Simulation summary

compound, system, theory, remark, result
a shorted capacitor of polar (Pca21) Hf0.5Zr0.5O2 (111) between Rh(111) electrodes, "6 cation planes thick, ordered alloy, fcc Rh strained to fit the film, abrupt single-domain model, polarization counted from cubic fluorite, with 1/2 O removed and 1/2 N added for each outermost cation at its top interface, polarized toward the top interface", PBEsol with a finer k-mesh on r2SCAN+rVV10 geometries, not checked against measurements; includes any change in the interface's reconstruction, "energy change from the stoichiometric interface (relative to O2 and N2 at 0 K, uncorrected) 2.10 eV per O replaced"
"Mo/o-ZrO2/Mo stack in short circuit ((001)-oriented Pca2_1 film, (110)-oriented metal)", "8 cation monolayers, bcc Mo strained onto the film, atomically abrupt single-domain film, P referred to the centrosymmetric cubic fluorite structure, at the upper interface 1/2 O removed and 1/2 F added per outermost cation, P pointing to the upper interface", LDA on r2SCAN+rVV10 geometries, not checked against measurements; includes any change in the interface's reconstruction, "energy change from the stoichiometric interface (relative to O2 and F2 at 0 K, uncorrected) 0.32 eV per O replaced"
"TiN/o-HfO2/TiN stack in short circuit ((001)-oriented Pca2_1 film, Ti-terminated (111) electrodes)", "8 cation planes thick, rock-salt TiN strained to fit the film, abrupt single-domain model, polarization counted from cubic fluorite, with 1/2 O removed and 1/2 N added for each outermost cation at its top interface, polarized away from the top interface", LDA on r2SCAN+rVV10 geometries, not checked against measurements; includes any change in the interface's reconstruction, "energy change from the stoichiometric interface (relative to O2 and N2 at 0 K, uncorrected) 1.93 eV per O replaced"